Calculated properties

- gaseous TiCl(OH)3⁺, doublet, cation of: chlorotrihydroxotitanium: ωB97X-D3(BJ) Ti–Cl distance 2.297 Å, min. Ti-O distance (centre to ligand) 1.717 Å, maximum centre-to-ligand Ti–O distance 1.860 Å, minimum Cl-Ti-O angle 71 degrees, max. bond angle Cl-Ti-O 116 degrees, smallest ∠(O–Ti–O) 114 degrees
- anatase titanium(IV) oxide, N_O, charge 0, spin 1/2, about C2v symmetry, nucleus: Ti with 5 O at 1.92 to 2.00 Å and 1 N at 1.98 Å, 1.98 Å from the atom with the most spin, mean of 2 alike: DD-PBE0 on HSE06 geometries (remark: this charge is never the stable one) ⁴⁷Ti Fermi contact term a_iso 3.74 MHz, ⁴⁷Ti anisotropic hyperfine coupling b (A∥ = a + 2b) 0.20 MHz, e²qQ/h of ⁴⁷Ti 14.5 MHz, atomic spin population (Voronoi partitioning) -0.018 electrons
- V2AlC (vanadium aluminium carbide) (P63/mmc, #194), shear displacement of 1/3[2-1-10] across the (01-10) slip plane, cut between adjacent atomic planes with a spacing of 0.83 Å: r2SCAN (remark: not checked against measurements) unstable stacking energy, atoms relaxed only perpendicular to the fault plane 3098 mJ/m², u_max/u_slip on the γ-line, with relaxation only perpendicular to the slip plane 0.5, theoretical shear strength from the maximum slope of the γ-surface slip path, with relaxation only perpendicular to the slip plane 33.88 GPa
- amorphous Al2O3 with 7.2 OH groups/nm², O atom (bonded to C, and to Al of the surface) of intact adsorbed MeCHO, adsorbed at an areal density of 0.90/nm²: r²SCAN on r²SCAN+rVV10 geometries (remark: one small patch, and a learned potential made the glass; the surface is metastable, as it has a lower form; at best metastable, as a reacted form is lower; less sure, as electrons probably drifted into a level that the hole pulls down) final-state Bader charge of O, including the core-hole charge -0.74 e, adsorbate Bader electron gain in the core-hole state (overstates charge transfer) 0.27
- Cl + Cl system (two neutral atoms in free space), lowest electronic state found, relative to the separated-atom limit: scalar-relativistic r²SCAN (remark: not checked against measurements) pair potential V(r) at r = 1.6 Å 0.477 eV, pair potential V(r) at r = 1.8 Å -2.069 eV, pair potential V(r) at r = 2 Å -2.580 eV
- hydrogenated amorphous silicon carbonitride (SiCN:H) with 39% H (modelled as Si36N22C28H54), one H2O molecule, at one cell's bottleneck, centred 1.24 Å from the nearest atom of the undisturbed glass, closest contact H to N 1.76 Å, at the transition state: r²SCAN+rVV10 (remark: the glass is a bond-switching model; for the intact gas, which may also react with the glass) 7th highest harmonic eigenfrequency of the guest with the glass immobilised 310 cm-1, 8th highest harmonic eigenfrequency of the guest with the glass immobilised 210 cm-1
- SiH2F* dissociation to SiHF* + H* on Si-terminated RhSi(011), a MnP-type structure indexed with b < a < c: harmonic transition-state theory on RPBE//rev-vdW-DF2 (remark: the saddle is mainly another motion than the bond's breaking) log10 k_fwd (s⁻¹) at 200 °C 11.4, log10 k_fwd (s⁻¹) at 300 °C 11.7, log10 k_fwd (s⁻¹) at 400 °C 11.9, log10(k_rev/s⁻¹) at 300 °C, per site at unit coverages 9.9
- antipolar Pbca-ZrO2 with 6.25% of the host cations replaced by titanium, -3% biaxial strain relative to the polar phase's (001) plane, lowest-energy orientation for this phase, one Zr30Ti2O64 SQS cell: HSE06 on r²SCAN+rVV10 geometries (remark: not checked against measurements) computed energy gap (counting any defect levels) 4.70 eV
- bare W(110) slab, WCl5 adsorbed on a full inhibitor layer of butanethiol (bound by BuSH → C4H9* + S* + ½ H2; 2.7 per nm²), less one molecule per cell,, A = 1.48 nm² per cell: optB88-vdW//r²SCAN+rVV10 (remark: not checked against measurements) molecular ΔE_ads (negative for binding) -4.59 eV
- non-crystalline InGaZnO4, O atom (bonded to 2 Ga and 1 Zn; 3.63 Å from the defect) at interstitial H (charge -1; as a hydroxyl; nearest metals Zn at 2.4 Å, Zn at 2.5 Å, Zn at 2.6 Å, In at 2.6 Å and Ga at 2.8 Å): r2SCAN (remark: not checked against measurements; a learned potential made the glass; it may ionize in a larger cell; metals trap two of the electrons, and in HSE06 such forms are almost never as stable as charge +1; without the cell's charged background, about 0.2 eV higher per unit of positive charge; with the core hole its sign may differ) initial-state O 1s core-level binding energy shift relative to the O average in the defect-free film 0.00 eV, O 1s binding energy shift in the initial-state approximation, relative to the same atom without the defect 0.09 eV
- gas-phase ion-pair formation e⁻ + Ir(iPr-amd)(CO)2 → Ir(iPr-amd)(CO)⁻ + CO⁺ + e⁻, iPr-amd: N,N'-diisopropylacetamidinato: PBE0-D3(BJ)//ωB97X-D3(BJ) (remark: not checked against measurements) thermochemical threshold Eth(0 K) 15.81 eV
- surface reaction CH3C(C)CH3(ads) + O(ads) → CH3C(C)CH2(ads) + OH(ads) on Mo(110): r²SCAN+rVV10//rev-vdW-DF2 (remark: not checked against measurements) reaction energy with each species adsorbed separately 0.39 eV
- cubic diamond (carbon), (B_C + Al_C) complex, most favourable atomic arrangement for each defect charge: HSE06 minimum principal component of the elastic dipole tensor for q = 0 (positive = expansive) 18.6 eV, intermediate principal elastic dipole component, charge 0 (sign convention: positive = expansive) 37.5 eV, highest principal component of the elastic dipole tensor, P_max (charge state 0, positive for expansion of the host) 37.5 eV
- Ni(CH3CH(CH2)NCHCHNCH(CH3)CH3) adsorbed on Ni-terminated δ-Ni2Si(100) (axes b < a < c): rev-vdW-DF2 maximum Ni-N bond length within the adsorbate 2.05 Å, maximum C-N bond length within the adsorbate 1.50 Å
- In2O3 (Ia-3) with Hf on 3.12% of the In sites (9.5×10²⁰ cm⁻³), periodic array of neutral dopants, site beside 6 O, at the undoped r2SCAN lattice, site symmetry 2, no spin-orbit coupling: TASK on r²SCAN geometries (remark: not checked against measurements; another form is close in energy, and other methods may prefer it) electron–dopant coupling strength (RMS matrix element × cell volume, Δk = 0.62 Å⁻¹, 1.21 eV from the CB edge) 37 eV Å³
- reaction HF + Si(GeH3)(SiH3)2(SiH2OH) → SiH2F(OH) + SiH(GeH3)(SiH3)2 in aqueous solution, 1 M undissociated species in pure water, implicit solvent only: ωB97M-V/C-PCM//B3LYP-D4 (remark: checked against only a few measurements) free energy of reaction ΔGr (T = 25 °C) -139.6 kJ/mol
- amorphous In2O3, O atom (bonded to 3 In; 3.09 Å from the defect) at an O vacancy (charge 0; the missing O was bonded to 4 In; nearest metals In at 1.6 Å, In at 1.8 Å, In at 2.2 Å, In at 2.5 Å and In at 3.6 Å): r2SCAN (remark: not checked against measurements; a learned potential made the glass; with the core hole its sign may differ) initial-state O 1s core-level binding energy shift relative to the O average in the defect-free film -0.49 eV, O 1s binding energy shift in the initial-state approximation, relative to the same atom without the defect 0.22 eV
- 3C-SiC (F-43m), interstitial O, neutral: HSE06 (remark: from a small supercell, whose images affect the defect strongly; rough, as an atom is too loosely held to be harmonic) O self-force constant along the softest principal axis 1.6 eV/Å², middle eigenvalue of the on-site force-constant matrix of O 9.8 eV/Å², maximum principal value of the onsite force-constant tensor Φii of the oxygen atom 72.8 eV/Å²
- dimerized (100) face of Si0.5Ge0.5 (2×1 reconstruction, every dimer atom singly H-terminated), reaction Ge-H* + PCl3 → Ge-Cl* + PHCl2, A = 1.22 nm² per cell: HSE06-D3(BJ)//r²SCAN+rVV10 (remark: not checked against measurements; one random arrangement of the alloy) reaction energy from the separated reactants to the adsorbed products -0.89 eV, reaction energy between isolated reactants and isolated products -0.50 eV, energy of desorption of the volatile product 0.38 eV
- a single Ru adatom on Ru(0001) with Mo in a quarter of its top layer: PBEsol (remark: the same calculation in r2SCAN+rVV10 missed its lab check on metal adatoms; the added element's arrangement is assumed) Ead, free-atom reference (negative for exothermic adsorption) -6.433 eV
- thermal ALD of NiSi2 on Si-terminated NiSi2(111) from NiCp(NO), then SiH3Cl, doses: 10 Pa for 2 s then 100 Pa for 10 s, with 5 s purges: a mean-field microkinetic model on RPBE//rev-vdW-DF2 (worse than guessing on published processes) (remark: this model missed its lab check; growth from the precursor alone may be false; the model has no sink for the precursor's carbon, so any that stays limits growth; some by-products' volatility is assumed; saturation is unsure, as dense layers rebuild the surface; no growth of NiSi2, with solid Si3N4 favoured; that may be false, as this functional puts deposition too far uphill) net Ni gain per ALD cycle at a substrate temperature of 200 °C 0.00 atoms/nm², net Si gain per ALD cycle at a substrate temperature of 200 °C 0.00 atoms/nm², net Ni gain per ALD cycle at a substrate temperature of 300 °C 0.00 atoms/nm², net Si gain per ALD cycle at a substrate temperature of 300 °C 0.00 atoms/nm²
- ZrO2:In,Ta (12.5 and 12.5 cat%, respectively) in the monoclinic P21/c phase, 0 GPa, Zr24In4Ta4O64 quasirandom supercell, single configuration: HSE06 on r²SCAN+rVV10 geometries (remark: not checked against measurements) energy of the highest filled state with respect to the polar Pca2_1 phase's, with the anions as the alignment reference -0.01 eV, lowest unoccupied level relative to that of the polar Pca21 phase, aligned at the anions -0.29 eV
- monoclinic hafnium(IV) oxide, (V_O + Nb_Hf) complex, on O bonded to 4 Hf at 2.20 Å on average, magnetization 2 μB per cell at charge -1 and 1 μB per cell at charge -2: HISS + one-dimensional multiphonon theory with HSE06 coupling (remark: such values missed their lab check badly, and real capture can be far faster) direct MPE electron capture cross section at room temperature (initial charge -1) 5.7e-18 cm²
- an adlayer of atomic F on Rh(111), 1.01 nm² cell: RPBE//rev-vdW-DF2 adlayer formation energy per adsorbate at 1.0/nm², with gas-phase F2 as the reference state -2.24 eV, adlayer formation energy per adsorbate at 4.0/nm², with gas-phase F2 as the reference state -2.24 eV, adlayer formation energy per adsorbate at 6.0/nm², with gas-phase F2 as the reference state -2.20 eV, adlayer formation energy per adsorbate at 7.9/nm², with gas-phase F2 as the reference state -2.16 eV, adlayer formation energy per adsorbate at 9.9/nm², with gas-phase F2 as the reference state -2.04 eV, adlayer formation energy per adsorbate at 11.9/nm², with gas-phase F2 as the reference state -1.95 eV